{"formula": "lithium magnesium manganese nitride (Li2MgMn3N3)", "sg": "P2_1/m", "xc": "r2SCAN meta-GGA", "net spin moment [Bohr magnetons per atom]": 0.00}
{"formula": "Sc-Cr-Be compound Sc2CrBe3", "sg": "P6_3/mmc", "xc": "r2SCAN meta-GGA", "net spin moment [Bohr magnetons per atom]": 0.00}
{"formula": "nickel molybdenum oxide (Ni6MoO8)", "sg": "Fm-3m", "xc": "r2SCAN+U", "net spin moment [Bohr magnetons per atom]": 0.13}
{"formula": "NaIO2F2", "sg": "Cmcm", "xc": "r2SCAN meta-GGA", "net spin moment [Bohr magnetons per atom]": 0.00}